Within r2SCAN+rVV10, fluorinated monoclinic HfO2(-111) (restructured, F-bearing) after a surface uptake of 6.1 HF nm⁻² (lateral cell area of 1.31 nm²) (remark: a rebuilt layer, which a real surface needn't reach) is found to have a pre-modification mean Bader charge of surface Hf that becomes bonded to 2 added F of 2.78 e, a ⟨q_Bader⟩ after modification, surface Hf coordinated by 2 added F of 2.83 e, an initial average length of the back bonds to fluorine and oxygen left intact by the modification, for surface hafnium that binds 2 of the introduced fluorine atoms of 2.177 Å and a mean back-bond length after the modification step for surface hafnium bearing 2 added F (intact bonds to fluorine and oxygen only) of 2.186 Å.

Within r2SCAN+rVV10, O/Ag(100) with 6.0 O atoms nm⁻² adsorbed on the originally clean surface (lateral cell area of 1.33 nm²) is found to have a pre-modification mean Bader charge of surface Ag that becomes bonded to 2 added O of -0.02 e, a ⟨q_Bader⟩ after modification, surface Ag coordinated by 2 added O of 0.41 e, a d_bb(Ag–Ag), mean over intact back bonds, before modification, surface Ag bonded to 2 added O of 2.870 Å and a post-modification average Ag–Ag back-bond distance (unbroken bonds) at surface Ag sites with 2 added O of 2.958 Å.